| crystal | case | theory | remark | result |
|---|---|---|---|---|
| nitrogen substituting for oxygen in amorphous indium gallium zinc oxide (In:Ga:Zn = 1:1:2) | mean over 3 sites with 2 Ga + 2 Zn around the defect's anion, Fermi level at the conduction band minimum, against ½N2 and ½O2 | HSE06 hybrid DFT | a learned potential made the glass; not checked against measurements, and a related check on crystals missed | formation energy (charge -1) 3.63 eV |
| Si-C hydrolysis step in acidic wet etching of low-k OSG (modeled by the Si(OH)3-CH3 cluster) with aqueous H3O⁺ | 3 further explicit waters, etchant at 1 mol/L, an alternative to the lowest path found, direct path with no adduct | ωB97M-V/SMD//B3LYP-D4 | this method missed its lab check; probably too high, as the hydronium must stay beside the bond | Gibbs energy barrier at 25 °C (largest rise from the reactants or any minimum reached first) 188.0 kJ/mol |
| a parallel bilayer of GaSe-type AlTe on InSe in AbbA CaaC stacking | sites lettered from the bottom, anions in capitals, strained to a common lattice | HSE06-D3(BJ) on r2SCAN+rVV10 geometries | not checked against measurements; sensitive to the layer spacing, which this method didn't relax | energy relative to AbbA BccB stacking 2.34 meV per unit cell |
| aqueous conversion of [MoO2(C4H3O6)(OH)(H2O)]²⁻ (distorted octahedral, singlet, ligand bound by 1 alcohol O and 1 carboxyl O, protonated at alcohol O) to [MoO2(C4H3O6)(OH)]²⁻ (octahedral, singlet, ligand bound by 1 alcohol O, 1 alcohol OH and 1 carboxyl O, protonated at coordinated alcohol O) | balanced by liquid water; ligand, in any protonation state: L-tartrate | PBE0-D3(BJ)/SMD//B3LYP-D4 with no outer waters | not checked against measurements | standard Gibbs energy change at 25 °C 2.2 kJ/mol |
| Si–O bond cleavage at Si(OH)2-O in the Si(OH)2O(SiH2O) ring (a cluster model of strained SiO2) by H3PO4 in aqueous solution | 3 further explicit waters, etchant at 1 mol/L, associative path | ωB97M-V/C-PCM//B3LYP-D4 | this method missed its lab check; in ωB97M-V/SMD it lies below a neighboring minimum, so is no barrier from that side; a structure keeps a stray imaginary mode | Gibbs energy of the second transition state relative to the separated reactants (H transfer, 25 °C) 4.4 kJ/mol |
| CH3CHCH2 adsorbed on Rh(111) | - | r2SCAN+rVV10//rev-vdW-DF2 | the same calculation in rev-vdW-DF2 missed its lab check; the slab's lower magnetic state isn't used | adsorption energy (negative if bound) -1.54 eV; formation energy (against CH4(g) and H2(g)) 1.62 eV |
| amorphous SiC:H with a hydrogen content of 42 at.% (simulation cell Si40C44H60) | one N2 molecule, at one cell's bottleneck, centred 1.39 Å from the nearest atom of the undisturbed glass, closest contact N to H 2.11 Å, at the transition state | r2SCAN+rVV10 | the glass is a bond-switching model | Bader charge of the molecule -0.06 e; bond length in the molecule 1.113 Å; largest displacement of an atom of the glass 1.48 Å; strain energy of the glass 0.48 eV |
| freestanding (001)-oriented ZrO2 thin film 6 cation layers thick, cut from the ferroelectric orthorhombic Pca2_1 phase | polar axis c, 1×2 cell, with 1 × (O²⁻ added on the positive face and O²⁻ taken off on the negative face) per 53 Å² cell | r2SCAN+rVV10 | not checked against measurements | mean cation Bader charge in cation layer 1 (counted from the polarization's positive face) 2.59 e; mean cation Bader charge in cation layer 2 (counted from the polarization's positive face) 2.67 e; mean cation Bader charge in cation layer 3 (counted from the polarization's positive face) 2.68 e; mean cation Bader charge in cation layer 4 (counted from the polarization's positive face) 2.68 e; mean cation Bader charge in cation layer 5 (counted from the polarization's positive face) 2.67 e; mean cation Bader charge in cation layer 6 (counted from the polarization's positive face) 2.59 e |
| D022 Al3Ti | D022 structure | TASK | not checked against measurements | Fermi surface area summed over both spins 21.3 Å⁻²; mean Fermi velocity 6.11 ×10⁵ m/s; density of states at the Fermi level 0.368 states/(eV atom) |
| CH3CH(a) → CH3(a) + CH(a), TiN(100), N/Ti termination | - | RPBE//rev-vdW-DF2 | not checked against measurements | reaction energy (each species adsorbed separately) 0.54 eV |
| restructured a-Al2O3 with OH groups after adsorption of 5.4 HF molecules per nm² | reaction HF(g) → HF(surface, split or whole), 1.11 nm² cell | rev-vdW-DF2//r2SCAN+rVV10 | not checked against measurements; a rebuilt layer, which a real surface needn't reach; one patch of a glass that a learned potential made | mean reaction energy (from zero up to this coverage) -1.22 eV; mean reaction energy (from 3.6 per nm² up to this coverage) -0.96 eV |
| the gas-phase dissociative electron attachment e⁻ + AsH2(NHtBu) → AsH2 + NHtBu⁻ | - | CCSD(T)//ωB97X-D3(BJ) | not checked against measurements | thermochemical threshold energy at 0 K 1.71 eV |